V_N–H pair near the Si3N4/GaN heterointerface on the polar faces, 1.2 Å into amorphous Si3N4 from interface 1 (Ga face, (0001), of GaN) | HSE06 (remark: one site in one model; a metastable level; this method missed its lab check) | transition level above valence band of GaN (+1/0): 1.82 eV
amorphous Si3N4 with 4.3 NH2 and 4.3 NH per nm², reaction NH2* + H2S → SH* + NH3 (surface group's replacement), A_cell = 1.16 nm² | transition-state theory on HSE06-D3(BJ)//r2SCAN+rVV10 (remark: not checked against measurements; a higher saddle may lie on the way; its edge-sharing tetrahedra may be unusually reactive; one patch of a glass that a learned potential made) | log10 of the rate of crossing the barrier in s⁻¹ (from the gas at 1 Torr, per free site, 100 °C): -5.0 | log10 of the rate of crossing the barrier in s⁻¹ (from the gas at 1 Torr, per free site, 200 °C): -3.6 | log10 of the rate of crossing the barrier in s⁻¹ (from the gas at 1 Torr, per free site, 300 °C): -2.7 | log10 of the rate of crossing the barrier in s⁻¹ (from the gas at 1 Torr, per free site, 400 °C): -2.1 | log10 of the rate constant of crossing the barrier in s⁻¹ (from the adsorbed state, 100 °C): -2.5 | log10 of the rate constant of crossing the barrier in s⁻¹ (from the adsorbed state, 200 °C): 0.5
COOH on EtCp-precovered Ir(111) (1.9 EtCp/nm²), slab cell with a surface area of 1.61 nm² | rev-vdW-DF2 (remark: this method missed its lab check on clean surfaces; the clean surface's cell may differ in width) | change in adsorption energy from the clean surface (positive if weaker): 0.03 eV
Br adsorbed on clean Mo(211), coverage 1.0 nm⁻², reaction 1/2 Br2(g) → Br(surface), 0.97 nm² slab cell | r2SCAN+rVV10 (remark: this method missed its lab check; r2SCAN+rVV10's magnetism here may be an artefact) | mean reaction energy (from zero up to this coverage): -3.26 eV
amorphous In-Ga-Zn oxide (In:Ga:Zn = 4:1:1), In atom (bonded to 6 O; 3.66 Å from the defect) at an O vacancy holding one H (charge -1; as H on metal; the missing O was bonded to 4 In; nearest metals In at 1.6 Å, In at 2.0 Å, In at 2.3 Å, In at 2.7 Å and In at 3.8 Å) | r²SCAN (remark: such values missed their lab check, which had only other elements; a learned potential made the glass; it may ionize in a larger cell; metals trap two of the electrons, and in HSE06 such forms are almost never as stable as charge +1) | quadrupole coupling C_Q of ¹¹⁵In: 146 MHz | field-gradient asymmetry η: 0.57
InGaZnO4 in P2/m, W on In's site next to a vacancy of Ga, with its cations ordered, on the In site with 6 O neighbours at a mean 2.19 Å, net spin 0 μB at charge 0 and 1 μB at charge -1, in a metastable form at charge 0 | HISS (remark: the same atoms are lower as another defect; such values missed their lab check) | vertical photoionization energy (electron release from charge -1): 2.05 eV | vertical emission energy if radiative (hole capture at charge -1): 2.00 eV
amorphous SiO2 (low density), reaction Si-O + HCl → Si-Cl + H-O of one molecule with one Si-O bond, one bond chosen for product stability, 1.64 Å long, coordination 4 O at the attacked Si and 2 Si at the leaving O, angle at that O 134° | r2SCAN+rVV10 (remark: this method missed its lab check on reaction energies; the glass is a bond-switching model) | reaction energy (from the free gas and the empty glass, negative if favourable): -0.27 eV
adsorbate-free W(110), band of the C-O stretch of O bonded to C and two W (the higher in wavenumber of 2 such; one mode per cell) at the reacting site after the step Mo(CO)6 → Mo(CO)5* + CO*, 1.1 nm² per periodic cell | PBEsol (remark: the product may have lower forms) | mean length of the stretching bonds: 1.286 Å